crystal  symmetry  system  method  result  measured
Al4BAs5  Cm  -  r2SCAN  unit cell dimension a 6.757 Å; unit-cell edge length b 3.901 Å; lattice constant c 16.20 Å  -
Na2Te  -  (110)-cut slab, with a thickness of about 8 Å  PBE  unit cell dimension a 5.177 Å; unit-cell edge length b 7.321 Å; average nearest-neighbor distance 3.101 Å; out-of-plane distance between the outermost atoms 5.184 Å  -
SnSe2O6  Pa-3  tin-site aluminum, on 1 of 4 sublattice sites  PBE  unit cell dimension a 8.290 Å; average distance from the dopant site to its 6 nearest neighbors 1.910 Å; per-atom volume change ΔV/V0 -3.368 %  -
SiSn  Pmma  -  PBEsol  unit cell dimension a 4.169 Å; unit-cell edge length b 4.248 Å; lattice constant c 6.025 Å; crystal density 4.570 g/cm3; average nearest-neighbor distance 2.511 Å; shortest distance between non-H atoms 2.430 Å  -
GeSb2Te4  R-3m  -  PBEsol  unit cell dimension a 4.245 Å; lattice constant c 38.72 Å; crystal density 6.813 g/cm3; average nearest-neighbor distance 2.980 Å; min. internuclear distance 2.932 Å  a = 4.25, c = 41 Å (trigonal), density 6.467 g/cm³ (stable, layered, calculated from lattice parameters)
low cristobalite (SiO2)  -  -  PBEsol  unit cell dimension a 5.014 Å; lattice constant c 6.976 Å; crystal density 2.276 g/cm3; average nearest-neighbor distance 1.630 Å; mean Si–neighbor distance (4 nearest neighbors) 1.630 Å  a = 4.97, c = 6.93 Å (low cristobalite), density 2.26 g/cm³ (cristobalite, X-ray density, phase in fly ash sintered at 1200 C, X-ray diffraction)
Cu2GaAlO4  P-6m2  -  PBE  unit cell dimension a 2.951 Å; lattice constant c 23.01 Å  -
ScGa3O6  R3  -  PBE  unit cell dimension a 5.142 Å; lattice constant c 13.86 Å  -
WTi4C5  R-3m  P substituting for C (site 2 of 3), 6.67% P  PBEsol  unit cell dimension a 3.071 Å; lattice constant c 37.72 Å; average distance from the dopant site to its 6 nearest neighbors 2.316 Å; per-atom volume change ΔV/V0 3.049 %  -
hexagonal PtSn  -  platinum-site silver, 6.25% Ag substitution  r2SCAN  unit cell dimension a 4.154 Å; lattice constant c 5.482 Å; average distance from the dopant site to its 8 nearest neighbors 2.809 Å; per-atom volume change ΔV/V0 0.619 %  -
TaNb3Al12  Pmmm  aluminum-site germanium (site 6 of 6), 8.33% Ge substitution  PBE  unit cell dimension a 3.857 Å; unit-cell edge length b 7.717 Å; lattice constant c 8.583 Å; average distance from the dopant site to its 12 nearest neighbors 2.850 Å; per-atom volume change ΔV/V0 -0.105 %  -
FeSi-type PtGa  -  -  PBE  unit cell dimension a 4.968 Å; crystal density 14.34 g/cm3; average nearest-neighbor distance 2.621 Å; min. internuclear distance 2.621 Å  a = 4.9 Å (FeSi type (B20))